Formula & Symmetry & Theory & Result \\
\hline
Cs2GeCl6 & Fm-3m & r²SCAN+rVV10 & mean electron effective mass 0.63 electron masses \\
Mn2Fe2IrPtAl2 & P-4m2 & DFT-r2SCAN & mean Bader basin volume (Mn) 10.6 Å³; mean Bader basin volume (Fe) 13.2 Å³; mean Bader basin volume (Ir) 24.6 Å³; mean Bader basin volume (Pt) 24.2 Å³; mean Bader basin volume (Al) 6.0 Å³ \\
La4Mn3TiO12 & P-1 & r²SCAN+U shifted to the HSE06 gap & calculated onset above band gap 0.32 eV; onset of direct absorption at 10 per μm 1.86 eV; direct absorption at 589 nm 13 per μm; efficiency of an ideal solar cell 0.5 μm thick by direct absorption 22.2 % \\
ZrTi3C2S2 & P3m1 & DFT-r2SCAN & permittivity at 633 nm (ε1) 0.62; permittivity at 633 nm (ε2) 13 \\
Ba2Zr6BCl17 & I4/m & r²SCAN+rVV10 shifted to the HSE06 gap & refractive index at long wavelengths 2.33; electronic permittivity 5.45; refractive index at 589 nm 2.29; birefringence at long wavelengths 0.052; birefringence at 589 nm 0.085; onset of direct absorption at 1 per μm 1.78 eV \\
CrPd9Te2 & P4/mmm & DFT-r2SCAN & volume 16 Å³ per atom \\
BaNpHfO6 & P-31c & r²SCAN+U & sizes of spin moments (with spin-orbit coupling, Np) 0.97 μB; net spin moment (with spin-orbit coupling) 0.94 μB per formula unit \\
C6H15N3O9 & P2_1 & r²SCAN+rVV10 shifted to the HSE06 gap & onset of direct absorption at 1 per μm 5.55 eV; calculated onset above band gap 0.24 eV; onset of direct absorption at 10 per μm 6.50 eV; direct absorption at 589 nm 0.00 per μm; efficiency of an ideal solar cell 0.5 μm thick by direct absorption 0.0 % \\
CoSn-type RhPb & - & DFT-r2SCAN & nearest neighbours (Rh–Pb) 2.77 Å \\
ZrAlSb2 & Amm2 & DFT-r2SCAN & mean Bader basin volume (Zr) 16.0 Å³; mean Bader basin volume (Al) 12.7 Å³; mean Bader basin volume (Sb) 31.6 Å³ \\
GeTaS2 & P63/mmc & DFT-r2SCAN & band centre from the Fermi level (filled shells, S 3p) -4.06 eV \\
Mn2NiGe2 & Pmc2_1 & DFT-r2SCAN & plasma frequency 2.41 eV; rms Fermi velocity 2.47 ×10⁵ m/s; resistivity times mean free path 23.6 ×10⁻¹⁶ Ω m²; lowest plasma frequency 1.93 eV; highest plasma frequency 3.12 eV; resistivity times mean free path along best axis 15.4 ×10⁻¹⁶ Ω m² \\